| formula | symmetry | theory | remark | E_f [eV per atom] |
|---|---|---|---|---|
| hexagonal Sc₃In₄Si₂ | P6̄2m | r2SCAN meta-GGA | - | -0.31 |
| Na4Ni5Pd | Cm | SOGGA | - | 0.46 |
| IrSi2 | Pnnm | r2SCAN meta-GGA | - | -0.41 |
| orthorhombic HfTiS₄ | Pmn2₁ | TPSS | doubtful: it includes the strain energy of another functional's geometry | -1.31 |
| tetragonal Ni₂CuIn | I4̄m2 | BEEF-vdW | - | -0.03 |
| hexagonal SrPdCd | P6̄m2 | r2SCAN+SOC | - | -0.52 |
| Sr3V2O8 | R-3m | r2SCAN+D3(BJ)-ATM | - | -3.16 |
| orthorhombic YNi₃Al₂ | Cmmm | PET-OMat-S (machine-learned potential) | - | -0.60 |
| MgGeAs2 | Pna21 | PET-OMat-S (machine-learned potential) | - | -0.26 |
| triclinic W₈NbMo | P1̄ | GGA-PBEsol | - | -0.03 |
| cubic CaAl₃ | Fm3̄m | PET-OMAD-S (machine-learned potential) | - | -0.03 |
| trigonal CuAg | P3̄m1 | r2SCAN meta-GGA | - | 0.12 |
| hexagonal Cu₆InGa | P6̄m2 | HSE06 hybrid DFT | doubtful: it includes the strain energy of another functional's geometry | -0.07 |
| cubic YPd₄Ag | F4̄3m | HSE06 hybrid DFT | doubtful: it includes the strain energy of another functional's geometry | -0.66 |
| hexagonal Ba₂Ir | P6₃mc | r2SCAN meta-GGA | - | -0.15 |
| rhombohedral In₃Al₂N₃P₂ | R3m | GGA-PBEsol | - | -0.26 |
| tetragonal BaAl₂Cd₂ | I4/mmm | DFT-LDA | - | -0.26 |
| monoclinic HfTiZr₂S₆Se₂ | Cm | optB88-vdW | doubtful: it includes the strain energy of another functional's geometry | -1.62 |
| trigonal InAl₂NAs₂ | P3m1 | PBEsol+D3(BJ) | - | -0.26 |
| BaO3 | Aea2 | HSE06 hybrid DFT | - | -1.35 |
| AuPdSn | F-43m | r2SCAN meta-GGA | - | -0.12 |
| Hf3NbC2N2 | Cmmm | GGA-PBEsol | - | -1.34 |
| tetragonal Nb₅VIn₂ | I4/mmm | PET-OMAD-S (machine-learned potential) | - | 0.00 |
| tetragonal RhNiMg₂ | P4/mmm | MACE-MPA-0 (machine-learned potential) | - | -0.33 |